{"compound": "non-polar orthorhombic (Pbcn) HfO2 with Sc on 6.25% of the cation sites and F on 3.12% of the anion sites", "system": "stress-free, one quasi-random Hf30Sc2O62F2 cell", "method": "HSE06 on r²SCAN+rVV10 geometries", "remark": "not checked against measurements", "calculated bandgap energy (counting any defect levels) [eV]": 6.52}
{"compound": "wurtzite GaN with Ca on 12.5% of the cation sites and Sn on 12.5% of the cation sites", "system": "stress-free, one quasi-random Ga36Ca6Sn6N48 cell", "method": "DFT-PBEsol", "remark": "the same calculation in HSE06 missed its lab check", "calculated bandgap energy (counting any defect levels) [eV]": 0.47}
{"compound": "Al-doped polar orthorhombic HfO₂ (Pca2₁) with Al on 6.25% of cation sites and charge-compensating vacancies on 1.56% of O sites", "system": "epitaxially strained to the (111) plane of the polar phase at +3% biaxial strain, in its own lowest-energy orientation, single Hf₃₀Al₂O₆₃ SQS", "method": "DFT-PBEsol", "remark": "not checked against measurements; the best-oriented polar phase is strongly distorted", "calculated bandgap energy (counting any defect levels) [eV]": 3.81}
{"compound": "MoS₂ monolayer on a polar CuInP₂S₆ monolayer", "system": "2×2/1×1 stacking, polar layer strained to match, polarization pointing toward MoS₂ on its Cu side", "method": "rev-vdW-DF2", "remark": "not checked against measurements", "calculated bandgap energy [eV]": 1.31}
{"compound": "180° domain wall on the (010) plane of Pca2_1 HfO₂", "system": "tetragonal pattern retained, polar layers in registry, ε_a = 0% and ε_b = -3% normal to the polar axis", "method": "HSE06 on r²SCAN+rVV10 geometries", "remark": "not checked against measurements", "calculated bandgap energy (of a single domain, on the supercell's k-mesh) [eV]": 6.07, "calculated bandgap energy (with the walls, on the supercell's k-mesh) [eV]": 5.98, "VBM shift relative to a single domain [eV]": 0.13, "conduction band edge relative to a single domain's [eV]": 0.04}
{"compound": "cubic rocksalt (B1) GaN with calcium and titanium substituting 12.5% and 12.5% of the cations, respectively", "system": "stress-free, Ga₃₆Ca₆Ti₆N₄₈ SQS supercell, one configuration", "method": "HSE06 on r²SCAN+rVV10 geometries", "remark": "this method missed its lab check", "calculated bandgap energy (counting any defect levels) [eV]": 3.01}
{"compound": "monolayer PtS2 on a polar monolayer of α-In2Se3-type Ga2S3", "system": "1×1 on 1×1 cells, the polar layer strained to fit, the polar layer's dipole away from PtS2, which lies on its sixfold side", "method": "optB86b-vdW", "remark": "not checked against measurements", "calculated bandgap energy [eV]": 1.14}
{"compound": "layered hexagonal Al₀.₆₇Sc₀.₃₃N alloyed with Gd (12.5% of the cation sublattice), flat layers imposed", "system": "stress-free, Al₂₆Sc₁₆Gd₆N₄₈ SQS supercell, one configuration", "method": "HSE06 on r²SCAN+rVV10 geometries", "remark": "this method missed its lab check; 4f levels left out", "calculated bandgap energy (counting any defect levels) [eV]": 2.13}
{"compound": "charge-compensated La/Ge co-doped polar orthorhombic ZrO₂ (Pca2_1) with La on 6.25% and Ge on 3.12% of cation sites and vacancies on 1.56% of O sites", "system": "zero stress, single Zr₂₉La₂GeO₆₃ SQS, homogeneous polarization switching via the tetragonal phase", "method": "HSE06 on r²SCAN+rVV10 geometries", "calculated bandgap energy (at the transition state) [eV]": 5.26}
{"compound": "wurtzite AlN alloyed with Ca and Si at 8.33% and 8.33% of the cation sites, respectively", "system": "(0001) film, -1% biaxial strain, one Al₄₀Ca₄Si₄N₄₈ SQS, lowest-barrier unconstrained switching path found, 48 f.u.", "method": "HSE06 on r²SCAN+rVV10 geometries", "calculated bandgap energy (at the transition state) [eV]": 4.24}
{"compound": "layered hexagonal (held flat) AlN with Gd on 8.33% of the cation sites", "system": "stress-free, one quasi-random Al44Gd4N48 cell", "method": "HSE06 on r²SCAN+rVV10 geometries", "remark": "this method missed its lab check; 4f levels left out", "calculated bandgap energy (counting any defect levels) [eV]": 3.86}
{"compound": "zinc-blende Al₀.₆₇Sc₀.₃₃N doped with 6.25% Ca on the cation sublattice and compensated by 2.08% vacancies on the N sublattice", "system": "stress-free, Al₂₉Sc₁₆Ca₃N₄₇ SQS supercell, one configuration", "method": "HSE06 on r²SCAN+rVV10 geometries", "remark": "this method missed its lab check", "calculated bandgap energy (counting any defect levels) [eV]": 2.42}